DFT results

Q: What does ωB97X-D3(BJ) give for the SiH2N(CH3)2 + HF abstraction channel of the gas-phase F + SiH3N(CH3)2 reaction?
A: The length of the first reactant's silicon–hydrogen bond undergoing reaction is 1.49 Å, the MBO of the reacting Si–H bond in reactant 1 is 0.95 and the atomic charge of Si in the first reactant from Hirshfeld population analysis is 0.34 e.